Zn₂Pb₃S₃Se₂ (R3̄m) by DFT-r2SCAN → median photon energy of the optical transitions 3.495 eV
MgCdZn₄O₆ (P3) by DFT-r2SCAN → volume 12.5 Å³ per atom